r2SCAN gives BaTe2O6 [Cmcm] (at 300 K) a Λ_median of heat-carrying phonons of 2.7 nm, a median phonon group velocity (heat-carrying modes) of 2.2 km s⁻¹ and a median heat-carrier lifetime of 1.5 ps.
r2SCAN with spin–orbit coupling gives electron carriers in orthorhombic YCuHfS4 [Imma] (remark: The undoped crystal's own electrons and holes change the coefficient by 10 μV/K or more up to 10¹⁹ per cm³ at 600 K and up to 10¹⁹ at 900 K, and the second set's often at heavier doping and lower temperature too. Those values hang on the gap, and on giving electrons and holes the same relaxation time. r2SCAN usually makes a gap too narrow. HSE06 gives these bands a gap of 0.99 eV) a peak thermoelectric power factor per relaxation time at 300 K for a thermopower magnitude of 100 μV/K or more of 1.8 ×10¹⁰ W/(m K² s), a peak thermoelectric power factor per relaxation time at 600 K for a thermopower magnitude of 100 μV/K or more of 5.3 ×10¹⁰ W/(m K² s) and a peak thermoelectric power factor per relaxation time at 900 K for a thermopower magnitude of 100 μV/K or more of 16 ×10¹⁰ W/(m K² s).
r2SCAN with spin–orbit coupling predicts that hexagonal TbAgPb [P63mc] (remark: The undoped crystal's own electrons and holes change the coefficient by 10 μV/K or more up to 10²⁰ per cm³ at 300 K, up to 10²⁰ at 600 K and up to 10²¹ at 900 K, and the second set's often at heavier doping and lower temperature too. Those values, of which some even have their sign reversed, hang on the overlap, and on giving electrons and holes the same relaxation time. r2SCAN can close a real gap. In the DFT code and without spin-orbit coupling, HSE06 gives these bands no gap) has an a-axis electrical conductivity per relaxation time σ/τ of the undoped material at 300 K of 76 ×10¹⁸ per Ω m s, an a-axis electrical conductivity per relaxation time σ/τ of the undoped material at 600 K of 75 ×10¹⁸ per Ω m s, an a-axis electrical conductivity per relaxation time σ/τ of the undoped material at 900 K of 75 ×10¹⁸ per Ω m s, a ratio of c-axis electrical conductivity to relaxation time at 300 K without doping of 28 ×10¹⁸ per Ω m s, a ratio of c-axis electrical conductivity to relaxation time at 600 K without doping of 30 ×10¹⁸ per Ω m s and a ratio of c-axis electrical conductivity to relaxation time at 900 K without doping of 33 ×10¹⁸ per Ω m s.
r2SCAN gives trigonal BaSiTeO6 [P-31c] a highest phonon frequency ω_max of 815 cm-1, an average phonon frequency of 425 cm-1, a Debye temperature ΘD based on the mean phonon frequency ⟨ω⟩ of 815 K, a largest phonon band gap of 34 cm-1, a zero-point energy of 79.0 meV per atom and a specific heat capacity at constant volume cV (T = 298 K) of 0.400 kJ/(kg K).
r2SCAN predicts that orthorhombic Ca2PdF6 [Cmce] (600 K) has a frequency at 50% cumulative lattice thermal conductivity for 100 nm grains of 71 cm-1 and a frequency at 90% cumulative lattice thermal conductivity for 100 nm grains of 227 cm-1.
r2SCAN predicts that monoclinic Cu2SiSe3 [Cc] (remark: signs depend on the cell's orientation) has a piezoelectric stress coefficient e31 of 0.00 C/m², a piezoelectric stress coefficient e32 of -0.05 C/m², a piezoelectric stress coefficient e33 of 0.21 C/m² and a piezoelectric stress coefficient e35 of -0.02 C/m².
r2SCAN gives hexagonal LaCdTl [P63/mmc] (remark: has imaginary modes) a phonon ω_min (imaginary modes negative) of -77 cm-1 and a highest phonon frequency ω_max of 149 cm-1.
r2SCAN with spin–orbit coupling predicts that electron carriers in tetragonal AgInGeSe4 [I-4] has a peak thermoelectric power factor per relaxation time at 300 K for a thermopower magnitude of 100 μV/K or more of 1.8 ×10¹⁰ W/(m K² s), a peak thermoelectric power factor per relaxation time at 600 K for a thermopower magnitude of 100 μV/K or more of 4.8 ×10¹⁰ W/(m K² s) and a peak thermoelectric power factor per relaxation time at 900 K for a thermopower magnitude of 100 μV/K or more of 12 ×10¹⁰ W/(m K² s).
r2SCAN+rVV10 gives hexagonal ordered Rb2.5Na0.5As [P63/mmc] (remark: has imaginary modes) a phonon ω_min (imaginary modes negative) of -15 cm-1.
HSE06 with spin–orbit coupling gives rhombohedral ZrNb3O6 [R-3] an intrinsic S at 900 K of 266 uV/K.
r2SCAN gives monoclinic MgSn(PO4)2 [C2/m] (600 K) a 50% quantile of the κL-weighted phonon frequency distribution of 85 cm-1 and a 90% quantile of the κL-weighted phonon frequency distribution of 258 cm-1.
r2SCAN gives modified spinel Mg2SiO4 (600 K) an intragrain lattice thermal conductivity along a for a grain size of 100 nm of 8.4 W/m·K, a single-grain lattice thermal conductivity κl (b axis, 100 nm grain) of 7.0 W/m·K and a phonon thermal conductivity in the c direction inside one 100 nm grain of 5.8 W/m·K.
HSE06 with spin–orbit coupling predicts that valence-band holes in cubic Au2S [Pn-3m] has a peak thermoelectric power factor per relaxation time at 600 K for a thermopower magnitude of 100 μV/K or more of 9.0 ×10¹⁰ W/(m K² s).
HSE06 with spin–orbit coupling gives valence-band holes in cubic Ba4O3 [P-43m] a maximum PF/τ at 300 K of 15 ×10¹⁰ W/(m K² s), a maximum PF/τ at 600 K of 41 ×10¹⁰ W/(m K² s) and a maximum PF/τ at 900 K of 61 ×10¹⁰ W/(m K² s).
r2SCAN predicts that orthorhombic MgZr2O5 [Cmcm] has an optical dielectric constant of 3.72, an ionic part of the relative permittivity of 9.48, a n of 1.93, a birefringence Δn of 0.075, a R (below Eg) of 0.101 and an optical polarizability of 12.3 Å³ per formula unit.
r2SCAN+rVV10 predicts that triclinic PtB2S4O16 [P-1] has a cohesion energy calculated with SO coupling of 4.77 eV atom⁻¹.
r2SCAN gives trigonal NaTlF4 [P3121] (remark: signs depend on the cell's orientation) a piezoelectric coefficient d11 of -0.7 pC/N and a piezoelectric coefficient d14 of -0.5 pC/N.
r2SCAN predicts that orthorhombic ZnAlON [Pmc21] has a specific heat (300 K) of 0.576 kJ/(kg K).
r2SCAN with spin–orbit coupling predicts that electrons in TlBS2 [R-3m] has a S at carrier concentration 1e+18 cm⁻³ and T = 600 K of -649 uV/K, a S at carrier concentration 1e+19 cm⁻³ and T = 600 K of -450 uV/K, a S at carrier concentration 1e+20 cm⁻³ and T = 600 K of -251 uV/K and a S at carrier concentration 1e+21 cm⁻³ and T = 600 K of -50 uV/K.
r2SCAN predicts that Co3Si [P63/mmc] has a relative change in cell parameter a (%) for a relative volume change of 1% of 0.31 and a % change in c per 1% change in cell volume of 0.39.
r2SCAN and r2SCAN+rVV10 predicts that monoclinic AlCl3 [C2/m] has a wavenumber of the highest-lying longitudinal polar phonon of 496 cm-1.
r2SCAN gives monoclinic Na2BeF4 [P21/c] (300 K) a phonon thermal conductivity (κph) of 1.3 W/m·K, a lattice contribution to thermal conductivity in the isotopically pure limit of 1.3 W/m·K, a lattice thermal conductivity including grain-boundary scattering (100 nm grains) of 1.2 W/m·K, a lattice thermal diffusivity of 0.49 mm²/s, an isochoric heat capacity per unit volume of 2.73 MJ/(m³ K) and a heat-capacity-weighted relative anharmonic linewidth (% of phonon frequency) of 7.0.
r2SCAN+U predicts that trigonal CaZnVF6 [P-31c] (remark: without LO-TO splitting) has a highest-frequency Γ mode without LO–TO splitting of 489 cm-1.
HSE06 with spin–orbit coupling gives electron carriers in orthorhombic Cu2HgGeTe2S2 [Fmm2] a S at carrier concentration 1e+18 cm⁻³ and T = 300 K of -303 uV/K, a S at carrier concentration 1e+19 cm⁻³ and T = 300 K of -129 uV/K and a S at carrier concentration 1e+20 cm⁻³ and T = 300 K of -44 uV/K.